First-principles data

With HISS, we obtain for Li$_{2}$RaSiSe$_{4}$ in No. 121 (remark: without LO-TO splitting) a highest optical phonon frequency at Γ of 435 1/cm.